Calculated properties

r²SCAN+U+rVV10 gives monoclinic MnGa₂I₆Cl₂ (C2/m) an energy above the ground-state hull of 25 meV/atom, a theoretical density of 4.27 g/cm^3 and an E_form (SOC) of -0.805 eV/atom.
r²SCAN+U predicts that orthorhombic CsFeBP₃O₁₁ (Pnma) has a ratio of bulk to shear moduli (K/G) of 1.93, a longitudinal wave speed cL of 6.79 km s⁻¹, a transverse acoustic velocity of 3.76 km s⁻¹, a mean acoustic wave velocity of 4.19 km s⁻¹, a θD of 520 K and a minimum lattice contribution to the thermal conductivity of 1.4 W/m·K.
DFT (r2SCAN) predicts that tetragonal Cs₄KAg₃F₁₂ (I4/mmm) has a volume per atom of 19 Å³ per atom.
DFT (r2SCAN) predicts that VMn2Ir (Fm-3m) has a shortest Mn–Ir bond length of 2.61 Å and a shortest V–Mn bond length of 2.61 Å.
DFT (r2SCAN) gives tetragonal Y₄Rh₂CuGa (P4/mmm) an Im ε_inter at ħω = 0.5 eV of 74, an Im ε_inter at ħω = 0.75 eV of 32, an Im ε_inter at ħω = 1 eV of 19, an Im ε_inter at ħω = 1.25 eV of 13, an Im ε_inter at ħω = 1.5 eV of 8.4 and an Im ε_inter at ħω = 2 eV of 7.6.
DFT (r2SCAN) predicts that KOsOF4 (C2/m) has a ΔHf of -2.2 eV/atom.
DFT (r2SCAN) gives orthorhombic LaPd₄As₂ (Cmmm) an electronic density of states at the Fermi level N(EF) of 0.42 per eV per atom.
DFT (r2SCAN) predicts that La3AgIn2 (P-3m1) has a maximum ρλ over the transport axes of 41.7 ×10⁻¹⁶ Ω m² and a spin polarization P of the electric current of -5 %.
DFT (r2SCAN) predicts that monoclinic Pd₃Bi₂Sb₂ (C2/m) has a Pd 4d partial density of states at the Fermi level per eV per Pd atom of 0.24, a Bi 6s partial density of states at the Fermi level per eV per Bi atom of 0.053, a Bi 6p partial density of states at the Fermi level per eV per Bi atom of 0.46, a Sb 5s partial density of states at the Fermi level per eV per Sb atom of 0.074 and a Sb 5p partial density of states at the Fermi level per eV per Sb atom of 0.47.
DFT (r2SCAN) gives cubic MnNiAs (F-43m) a 400–700 nm absorption cross section per volume of a sphere in water in the small-particle limit of 12 μm²/μm³ and a 700–1350 nm absorption cross section per volume of a sphere in water in the small-particle limit of 11 μm²/μm³.
r²SCAN+rVV10 gives C7H9NO4S (P-1) an energy above the ground-state hull of 204 meV/atom, an energy of cohesion of 4.71 eV/atom and a theoretical density of 1.76 g/cm^3.
hybrid DFT (HSE06) gives orthorhombic Rb₂AuTaS₄ (Fddd) a computed energy gap of 2.7 eV.